crystal & space group & method & result \\
\hline
Zn3MoN4 & Pmn21, #31 & r2SCAN meta-GGA & electronic part of the relative permittivity at the r²SCAN level 7.04 \\
KCuS & Pnma & HSE06 hybrid DFT & ΔEf -0.89 eV per atom \\
Sc6Mg3O & R-3m & r2SCAN, with independent particles & k (film, λ = 193 nm) 1.79; n_film(193 nm) 0.99 \\
Mg3ZnS4 & I-42m, #121 & r2SCAN meta-GGA & G 24 GPa; Young modulus 63 GPa \\